Co9Ni2Si26 (space group #164), (0001)-oriented surface / the study of adsorption in HSE06+D4 (starting from r2SCAN's structures) / H* adsorption energy ΔE_ads (hybrid DFT, HSE06+D4) -0.67 eV / S* adsorption energy ΔE_ads (hybrid DFT, HSE06+D4) -0.49 eV / E_ads(H) − E_ads(S) (HSE06+D4) -0.18 eV
HfZrC2 (space group P4/mmm), (110) surface / the study of adsorption in HSE06+D4 (starting from r2SCAN's structures) / H* adsorption energy ΔE_ads (hybrid DFT, HSE06+D4) -0.74 eV / N* adsorption energy ΔE_ads (hybrid DFT, HSE06+D4) -0.13 eV / E_ads(H) − E_ads(N) (HSE06+D4) -0.61 eV
TiZnAl5As7 (space group P1), (1-32) surface / the study of adsorption in HSE06+D4 (starting from r2SCAN+rVV10's structures) (remark: on one of two sides that nearly tie) / H* adsorption energy ΔE_ads (hybrid DFT, HSE06+D4) -0.64 eV
VRhGa2 (space group #129), (001)-oriented surface / the study of adsorption in HSE06+D4 (starting from r2SCAN's structures) / H* adsorption energy ΔE_ads (hybrid DFT, HSE06+D4) -0.43 eV
Y2AlVO6 (space group #14), (21-1)-oriented surface, slab: large / the study of adsorption in HSE06+D4 (starting from r2SCAN's structures) / H* adsorption energy ΔE_ads (hybrid DFT, HSE06+D4) -0.26 eV
zinc metagermanate (space group #15), (001)-oriented surface / the study of adsorption in HSE06+D4 (starting from r2SCAN's structures) (remark: at this coverage) / H* adsorption energy ΔE_ads (hybrid DFT, HSE06+D4) 1.29 eV
ZrPdAu (space group #62), (210)-oriented surface / the study of adsorption in HSE06+D4 (starting from r2SCAN's structures) / H* adsorption energy ΔE_ads (hybrid DFT, HSE06+D4) -0.66 eV / HSE06-D4 adsorption energy of OH -1.54 eV / E_ads(H) − E_ads(OH) (HSE06+D4) 0.88 eV
Y17Fe6SbO36 (space group #1), (010)-oriented surface, slab: large / the study of adsorption in HSE06+D4 (starting from r2SCAN's structures) / H* adsorption energy ΔE_ads (hybrid DFT, HSE06+D4) -0.84 eV